Calculated properties

Sn3Sb2As in I4/mmm, (110) surface, 12.0 Å film | HSE06 hybrid DFT | theoretical band gap 0.00 eV